Simulation summary

hydroxylated (0001) slab of wurtzite ZnO (bridging OH: 5.6 nm⁻²), surface Zn atom (bonded to 4 O; 1.3 Å below the adsorbate-free surface's top heavy atom; Zn-O 1.93 to 2.02 Å) beside reacted SiH4 (split into SiH3 (on O) and H (on Zn)), adsorbed at an areal density of 0.92/nm² / HSE06 ΔSCF on r2SCAN+rVV10 geometries (remark: its lab check passed, but had no case like this; the slab has an unscreened polarization field; the slab's own field lowers the top's lines by roughly 0.2 eV against the substrate's; its calibration, in a metal, may not carry over; other products may be lower) / Zn 2p3/2 core-level binding energy (CLBE, from the surface's pre-adsorption vacuum level, aligned to one measured peak) 1024.10 eV